First-principles data

| Formula | Symmetry | Method | Theoretical band gap [eV] |
|---|---|---|---|
| Zr2SnGeO8 | Immm | HSE06@PBE | 3.80 |